a-HfSiO4 covered by crystalline HfWN2, with 4.5 interfacial O atoms per nm² | r2SCAN with HSE06 band edges (remark: a learned potential made the glass; doubtful) | hole barrier: 4.149 eV
Re (0001) contact to single-layer BiOBr | r2SCAN+rVV10 with HSE06 band edges (remark: this method failed a lab check: a barrier's change between two contacts, against spectra) | hole barrier: 3.669 eV
film of a-Ta0.8Ca0.2O1.6N0.4 on GaN | r2SCAN with hybrid band edges (remark: a learned potential made the glass) | hole barrier: 0.347 eV
film of a-Ta0.7Si0.3O2.35 on 4H-SiC | r2SCAN with hybrid band edges (remark: a learned potential made the glass) | hole barrier: 2.485 eV
amorphous Sc0.6Ti0.4O1.24N0.31 on GaN | r2SCAN with hybrid band edges (remark: a learned potential made the glass) | hole barrier: 0.129 eV
a-HfO2 covered by largely disordered CaZn, with 7 interfacial O atoms per nm² | r2SCAN with HSE06 band edges (remark: a learned potential made the glass; doubtful) | hole barrier: 4.492 eV
a-ZrO2 covered by crystalline Nb3Al, with 7 interfacial O atoms per nm² | r2SCAN with HSE06 band edges (remark: a learned potential made the glass; doubtful) | hole barrier: 4.028 eV
a-Al2O3 covered by crystalline Os3Ti, with 4.5 interfacial O atoms per nm² | r2SCAN with HSE06 band edges (remark: a learned potential made the glass; doubtful) | hole barrier: 3.787 eV
amorphous Mg0.7La0.3O1.15 on 4H-SiC | r2SCAN with hybrid band edges (remark: a learned potential made the glass) | hole barrier: 2.46 eV
film of a-GaO0.91N0.39 on 4H-SiC | r2SCAN with hybrid band edges (remark: a learned potential made the glass) | hole barrier: 1.415 eV
film of a-Mg0.6Y0.4O1.2 on 4H-SiC | r2SCAN with hybrid band edges (remark: a learned potential made the glass) | hole barrier: 2.668 eV
a-ZrO2 covered by largely disordered PtSc, with 4.5 interfacial O atoms per nm² | r2SCAN with HSE06 band edges (remark: a learned potential made the glass; doubtful) | hole barrier: 4.189 eV